{"compound": "ScSbSe3", "space_group": "P21/m", "method": "HSE06 hybrid DFT", "calculated band gap [eV]": 1.14}
{"compound": "HfGaGe", "space_group": "Cmcm", "method": "r²SCAN, from the Fermi surface", "mean plasma frequency [eV]": 5.19}
{"compound": "Tb3Cu4Sn2Ge2", "space_group": "Immm", "system": "pair: Ge Sn", "method": "PET-OMat scaled to r²SCAN, in a cluster expansion on structures that the potential relaxed and DFT didn't", "remark": "or higher", "temperature of full disorder by a learned potential's cluster expansion, scaled to DFT [K]": 4000}
{"compound": "tetragonal ZrO2", "method": "r²SCAN+rVV10", "energy of formation [eV/atom]": -3.79, "observed": "ZrO2 (phase not stated): formation enthalpy -1097.5 kJ/mol (298 K)"}
{"compound": "BaZn2Si2O7", "space_group": "Cmcm", "method": "r2SCAN meta-GGA", "calculated least direct gap [eV]": 4.16}
{"compound": "RbAuSe", "space_group": "Cmcm", "method": "HSE06 hybrid DFT", "calculated least direct gap [eV]": 2.99}
{"compound": "RaMgCrF7", "space_group": "P2_1/c", "method": "r²SCAN+U", "shear modulus [GPa]": 34, "Young's modulus [GPa]": 88}
{"compound": "La2MgNi9", "space_group": "R3m", "method": "r²SCAN+DMFT at 600 K with a fixed double counting", "resistivity's change with a tenth of the assumed scattering rate [%]": 73}